Computed values

r2SCAN meta-GGA gives a rhombohedral Ru3TiSr5BaSbO18(0001) slab (#146) a surface energy of 0.66 J/m2.

r2SCAN meta-GGA gives a cubic AuAgCs2(211) slab (#225) (remark: perhaps lowered by a distortion) a surface energy of 0.18 J/m2.

r2SCAN+U predicts that the (0001) surface of MnFe6In3GaTiO18 (P3) (remark: may be polar) has a surface energy of 1.21 J/m2.

r2SCAN+rVV10 gives the (211) surface of Co2FeSi (Fm-3m) a surface energy of 2.97 J/m2.

r2SCAN meta-GGA gives the (110) surface of VMn4B3 (I4/mcm) a surface energy of 2.81 J/m2.

r2SCAN meta-GGA predicts that a hexagonal W2Ti3B4C3(10-13) slab (#187) has a surface energy of 3.14 J/m2.

r2SCAN meta-GGA gives a cubic SrCl2(110) slab a surface energy of 0.30 J/m2.

r2SCAN meta-GGA gives a monoclinic MoAg2K8S8(100) slab (#9) a surface energy of 0.21 J/m2.

r2SCAN+rVV10 gives the (111) surface of C5H5N3S3 (C2/c) (remark: perhaps lowered by a distortion) a surface energy of 0.20 J/m2.

r2SCAN+rVV10 gives an orthorhombic HfBaSe3(101) slab (#62) a surface energy of 0.57 J/m2.

r2SCAN+U+rVV10 predicts that a monoclinic Fe2CuGeC2O4F12(11-1) slab (#15) (remark: may be polar) has a surface energy of 0.64 J/m2.

r2SCAN meta-GGA predicts that a cubic Be2Fe(331) slab (#227) has a surface energy of 3.01 J/m2.

r2SCAN meta-GGA predicts that the (101) surface of chalcopyrite ZnGeSb2 (I-42d) (remark: may be polar) has a surface energy of 0.64 J/m2.

r2SCAN meta-GGA predicts that a hexagonal Os2ScBC2(10-11) slab (#194) has a surface energy of 2.18 J/m2.

r2SCAN meta-GGA gives a tetragonal PdRh3Fe4(104) slab (#123) a surface energy of 1.91 J/m2.

r2SCAN+rVV10 predicts that the (10-1) surface of Na4CdO3 (Cc) has a surface energy of 0.65 J/m2.